DFT results

formula  symmetry  theory  result
rhombohedral Hf<sub>3</sub>Zr<sub>3</sub>NbN<sub>8</sub>  No. 166  DFT (r2SCAN)  unscreened plasma energy of free electrons 4.78 eV; least unscreened plasma energy over polarisations 4.68 eV; lowest plasmon 2.39 eV; width of clear window above plasmon 0.01 eV; plasmonic quality −ε1/ε2 at 633 nm 3.1; sunlight absorbed by an opaque piece 32 %
PdP4  P21/c  DFT (r2SCAN)  unscreened plasma energy of free electrons 3.84 eV; least unscreened plasma energy over polarisations 3.08 eV; lowest plasmon 19.81 eV; sunlight absorbed by an opaque piece 54 %; daylight through a 10 nm film 42 %; width of hyperbolic range 0.00 eV
Zr3RuN  Cmcm  DFT (r2SCAN)  unscreened plasma energy of free electrons 2.67 eV; least unscreened plasma energy over polarisations 1.73 eV; lowest plasmon 13.97 eV; sunlight absorbed by an opaque piece 44 %; daylight through a 10 nm film 25 %; width of hyperbolic range 0.00 eV
tetragonal ZrMo<sub>3</sub>  No. 123  DFT (r2SCAN)  unscreened plasma energy of free electrons 7.39 eV; least unscreened plasma energy over polarisations 6.91 eV; lowest plasmon 10.83 eV; plasmonic quality −ε1/ε2 at 633 nm 0.22; sunlight absorbed by an opaque piece 34 %; daylight through a 10 nm film 18 %
Ti2TaB6  P6/mmm  DFT (r2SCAN)  unscreened plasma energy of free electrons 6.41 eV; least unscreened plasma energy over polarisations 6.36 eV; lowest plasmon 23.61 eV; sunlight absorbed by an opaque piece 40 %; daylight through a 10 nm film 24 %; width of hyperbolic range 0.00 eV
cubic ScZr<sub>3</sub>N  No. 221  DFT (r2SCAN)  unscreened plasma energy of free electrons 3.41 eV; lowest plasmon 6.83 eV; sunlight absorbed by an opaque piece 44 %; daylight through a 10 nm film 30 %; mean interband ε2 from 800 to 2500 nm 34
RhIrPt  I4mm  DFT (r2SCAN)  unscreened plasma energy of free electrons 8.13 eV; least unscreened plasma energy over polarisations 7.60 eV; plasmonic quality −ε1/ε2 at 633 nm 0.83; sunlight absorbed by an opaque piece 19 %; daylight through a 10 nm film 10 %; width of hyperbolic range 0.00 eV
trigonal YSc<sub>3</sub>Al<sub>8</sub>  No. 156  DFT (r2SCAN)  unscreened plasma energy of free electrons 3.91 eV; least unscreened plasma energy over polarisations 3.81 eV; lowest plasmon 14.88 eV; sunlight absorbed by an opaque piece 40 %; daylight through a 10 nm film 18 %; width of hyperbolic range 0.00 eV
Eu2Tc2O7  Fd-3m  DFT (r2SCAN)  unscreened plasma energy of free electrons 0.58 eV; lowest plasmon 13.34 eV; sunlight absorbed by an opaque piece 80 %; daylight through a 10 nm film 76 %; mean interband ε2 from 800 to 2500 nm 3.3
tetragonal CuZn<sub>4</sub>  No. 87  DFT (r2SCAN)  unscreened plasma energy of free electrons 9.25 eV; lowest plasmon 12.27 eV; plasmonic quality −ε1/ε2 at 633 nm 1.1; sunlight absorbed by an opaque piece 19 %; daylight through a 10 nm film 15 %; width of hyperbolic range 0.00 eV
orthorhombic Sm<sub>2</sub>Ir<sub>3</sub>Ge<sub>5</sub>  No. 72  DFT (r2SCAN)  unscreened plasma energy of free electrons 2.55 eV; least unscreened plasma energy over polarisations 2.48 eV; lowest plasmon 17.51 eV; sunlight absorbed by an opaque piece 51 %; daylight through a 10 nm film 31 %; width of hyperbolic range 0.00 eV
monoclinic Rh<sub>7</sub>Pt<sub>5</sub>  No. 12  DFT (r2SCAN)  unscreened plasma energy of free electrons 7.59 eV; least unscreened plasma energy over polarisations 7.32 eV; plasmonic quality −ε1/ε2 at 633 nm 1.2; sunlight absorbed by an opaque piece 17 %; daylight through a 10 nm film 12 %; width of hyperbolic range 0.00 eV
tetragonal Zr<sub>2</sub>AgAl<sub>2</sub>  No. 127  DFT (r2SCAN)  unscreened plasma energy of free electrons 2.61 eV; least unscreened plasma energy over polarisations 2.16 eV; lowest plasmon 14.46 eV; sunlight absorbed by an opaque piece 46 %; daylight through a 10 nm film 21 %; width of hyperbolic range 0.00 eV
monoclinic Y<sub>6</sub>SiP<sub>2</sub>Te<sub>3</sub>  No. 12  r2SCAN+rVV10  unscreened plasma energy of free electrons 3.61 eV; least unscreened plasma energy over polarisations 2.72 eV; lowest plasmon 16.07 eV; sunlight absorbed by an opaque piece 64 %; daylight through a 10 nm film 49 %; width of hyperbolic range 0.26 eV
monoclinic Y<sub>3</sub>Au<sub>2</sub>Ge<sub>4</sub>  No. 12  DFT (r2SCAN)  unscreened plasma energy of free electrons 3.18 eV; least unscreened plasma energy over polarisations 2.72 eV; lowest plasmon 14.66 eV; sunlight absorbed by an opaque piece 48 %; daylight through a 10 nm film 27 %; width of hyperbolic range 0.00 eV
tetragonal Mg<sub>4</sub>CdIn<sub>3</sub>  No. 123  DFT (r2SCAN)  unscreened plasma energy of free electrons 8.89 eV; least unscreened plasma energy over polarisations 8.06 eV; lowest plasmon 11.12 eV; plasmonic quality −ε1/ε2 at 633 nm 1.2; sunlight absorbed by an opaque piece 15 %; daylight through a 10 nm film 16 %
tetragonal Mg<sub>4</sub>Au<sub>3</sub>Zn  No. 123  DFT (r2SCAN)  unscreened plasma energy of free electrons 8.25 eV; least unscreened plasma energy over polarisations 7.99 eV; lowest plasmon 8.52 eV; plasmonic quality −ε1/ε2 at 633 nm 2.7; sunlight absorbed by an opaque piece 13 %; daylight through a 10 nm film 23 %
hexagonal TaGe<sub>2</sub> (tantalum digermanide)  No. 180  DFT (r2SCAN)  unscreened plasma energy of free electrons 3.83 eV; lowest plasmon 19.87 eV; sunlight absorbed by an opaque piece 45 %; daylight through a 10 nm film 12 %; width of hyperbolic range 0.00 eV; mean interband ε2 from 800 to 2500 nm 28
tetragonal Tc<sub>3</sub>P  No. 121  DFT (r2SCAN)  unscreened plasma energy of free electrons 1.89 eV; least unscreened plasma energy over polarisations 1.74 eV; sunlight absorbed by an opaque piece 35 %; daylight through a 10 nm film 11 %; width of hyperbolic range 0.00 eV; mean interband ε2 from 800 to 2500 nm 71
orthorhombic TiMoP<sub>2</sub>  No. 44  DFT (r2SCAN)  unscreened plasma energy of free electrons 1.69 eV; least unscreened plasma energy over polarisations 1.09 eV; lowest plasmon 21.16 eV; sunlight absorbed by an opaque piece 48 %; daylight through a 10 nm film 18 %; width of hyperbolic range 0.00 eV
tetragonal Zr<sub>9</sub>Ni<sub>11</sub>  No. 87  DFT (r2SCAN)  unscreened plasma energy of free electrons 2.18 eV; least unscreened plasma energy over polarisations 2.12 eV; lowest plasmon 15.56 eV; sunlight absorbed by an opaque piece 43 %; daylight through a 10 nm film 23 %; width of hyperbolic range 0.00 eV
orthorhombic MgInGa<sub>14</sub>  No. 38  DFT (r2SCAN)  unscreened plasma energy of free electrons 7.55 eV; least unscreened plasma energy over polarisations 6.33 eV; lowest plasmon 13.38 eV; plasmonic quality −ε1/ε2 at 633 nm 2.0; sunlight absorbed by an opaque piece 11 %; daylight through a 10 nm film 9 %
tetragonal BaZn<sub>2</sub>Al<sub>6</sub>  No. 123  DFT (r2SCAN)  unscreened plasma energy of free electrons 7.03 eV; least unscreened plasma energy over polarisations 3.72 eV; lowest plasmon 12.52 eV; plasmonic quality −ε1/ε2 at 633 nm 0.66; sunlight absorbed by an opaque piece 22 %; daylight through a 10 nm film 12 %
tetragonal CaScPt  No. 129  DFT (r2SCAN)  unscreened plasma energy of free electrons 3.07 eV; least unscreened plasma energy over polarisations 2.57 eV; lowest plasmon 10.97 eV; plasmonic quality −ε1/ε2 at 633 nm 0.41; sunlight absorbed by an opaque piece 48 %; daylight through a 10 nm film 44 %
orthorhombic YAg<sub>5</sub>Al<sub>2</sub>  No. 71  DFT (r2SCAN)  unscreened plasma energy of free electrons 5.49 eV; least unscreened plasma energy over polarisations 4.94 eV; lowest plasmon 10.31 eV; plasmonic quality −ε1/ε2 at 633 nm 1.1; sunlight absorbed by an opaque piece 31 %; daylight through a 10 nm film 43 %
orthorhombic Y<sub>2</sub>Ru<sub>3</sub>  No. 64  DFT (r2SCAN)  unscreened plasma energy of free electrons 2.76 eV; least unscreened plasma energy over polarisations 1.09 eV; lowest plasmon 9.82 eV; sunlight absorbed by an opaque piece 39 %; daylight through a 10 nm film 18 %; width of hyperbolic range 0.00 eV
orthorhombic NbAuZnAl  No. 47  DFT (r2SCAN)  unscreened plasma energy of free electrons 4.56 eV; least unscreened plasma energy over polarisations 4.41 eV; lowest plasmon 16.42 eV; sunlight absorbed by an opaque piece 50 %; daylight through a 10 nm film 31 %; width of hyperbolic range 0.00 eV
tetragonal MnSi<sub>2</sub> (manganese disilicide)  No. 123  DFT (r2SCAN)  unscreened plasma energy of free electrons 2.18 eV; least unscreened plasma energy over polarisations 1.52 eV; interband onset 0.50 eV; sunlight absorbed by an opaque piece 58 %; daylight through a 10 nm film 27 %; width of hyperbolic range 0.10 eV
orthorhombic Ba<sub>3</sub>YTe<sub>4</sub>  No. 65  r2SCAN+rVV10  unscreened plasma energy of free electrons 2.82 eV; least unscreened plasma energy over polarisations 2.71 eV; lowest plasmon 1.15 eV; interband onset 0.54 eV; width of clear window above plasmon 1.53 eV; sunlight absorbed by an opaque piece 75 %
PdAu2Ga6  Immm  DFT (r2SCAN)  unscreened plasma energy of free electrons 7.51 eV; least unscreened plasma energy over polarisations 7.42 eV; lowest plasmon 14.65 eV; plasmonic quality −ε1/ε2 at 633 nm 0.55; sunlight absorbed by an opaque piece 26 %; daylight through a 10 nm film 24 %
orthorhombic LaIrZn<sub>2</sub>  No. 63  DFT (r2SCAN)  unscreened plasma energy of free electrons 3.97 eV; least unscreened plasma energy over polarisations 2.56 eV; lowest plasmon 13.14 eV; plasmonic quality −ε1/ε2 at 633 nm 0.11; sunlight absorbed by an opaque piece 43 %; daylight through a 10 nm film 27 %
hexagonal SrAgAu  No. 187  DFT (r2SCAN)  unscreened plasma energy of free electrons 5.03 eV; least unscreened plasma energy over polarisations 3.97 eV; lowest plasmon 7.91 eV; plasmonic quality −ε1/ε2 at 633 nm 0.44; sunlight absorbed by an opaque piece 39 %; daylight through a 10 nm film 35 %